Co₂GeSi (space group P4/mmm) (at 8 GPa) was studied in BLYP, where its cell volume per atom equals 11.9 Å³ per atom.
Within r2SCAN, HfTi₇Si₈ (space group Pm) is found to have a shortest Hf–neighbor distance in the first coordination shell of 2.625 Å and a longest Hf–neighbour distance in the first coordination sphere of 2.821 Å.
Within PBE, ScPb₂PSe₆ (space group Fm3̄m) (cell parameters taken from ScPb₂PS₆) is found to have a near-Fermi-level density of states (DOS, window half-width ≈ 0.2 eV) of 0.396 states/eV per atom.
Within PBEsol, HfZrTi₂O₈ (space group C222) is found to have a longest Zr–neighbour distance in the first coordination sphere of 2.160 Å.
VTa (space group R3̄m) was studied in LDA (remark: doubtful: it relaxed to a cell whose proportions differ from the given one's by over 8%), where its ΔE_f equals 0.36 eV per atom.
Within PBE, Ni₅Au₇AgIn₃ (space group Amm2) (remark: doubtful: it includes the strain energy of another functional's geometry) is found to have a ΔE_f of 0.05 eV per atom.
Cs₂AgScCl₆ (space group P4/mmm) was studied in PBEsol, where its cell volume per atom equals 28.3 Å³ per atom.
InAl₃As₄ (space group P4̄3m) (+2.25% strain applied along the [001] axis) was studied in PBE (remark: doubtful), where its mean clamped-ion dielectric constant equals 10.99 and its directionally averaged long-wavelength refractive index equals 3.315.
Within PBE+D3(BJ), Bi4O4Cl3Br (space group Amm2) (+1.5% biaxial strain in the (001) plane) is found to have a longest Cl–neighbour distance in the first coordination sphere of 3.974 Å and a lattice strain Δd/d_0 of the (001) planes of -2.238 %.
Within PET-MAD-S 1.6 (machine-learned potential), Cs₃Ag₂Cl₅ (space group P4/mmm) (remark: without LO-TO splitting) is found to have a highest-frequency Γ mode without LO–TO splitting of 210 cm^-1.
Within PBE+D3(BJ), ZrSnS₂Se₂ (space group P3m1) (-2% strain applied along the [11̄00] axis) is found to have a total energy per atom referenced to zero strain of 3.397 meV per atom and a σ (uniaxial, tension positive) of -2.281 GPa.
Within PBEsol, Sc₃InGa₂N₆ (space group P3m1) (ε_biax = -1.2% in the (0001) plane) is found to have a calculated E_g (direct) of 1.476 eV.